PBEsol+DMFT run on TiCuZn (P4mm) finished: largest lasting moment of a d shell in the paramagnet = 0.439 μB, largest instantaneous moment of a d shell = 1.746 μB, mass enhancement of the quasiparticles = 1.341
PBEsol+DMFT run on VFePt2 (P4/mmm) finished: largest lasting moment of a d shell in the paramagnet = 1.782 μB, largest instantaneous moment of a d shell = 2.398 μB, mass enhancement of the quasiparticles = 2.965
PBEsol+DMFT run on Mg3TaNb2N6 (C2/m) finished: largest lasting moment of a d shell in the paramagnet = 0.098 μB, largest instantaneous moment of a d shell = 1.572 μB, mass enhancement of the quasiparticles = 1.083
PBEsol+DMFT run on Cr3N (P6322), -4.5% biaxial strain in the (0001) plane finished: largest lasting moment of a d shell in the paramagnet = 0.298 μB, largest instantaneous moment of a d shell = 2.005 μB, mass enhancement of the quasiparticles = 1.410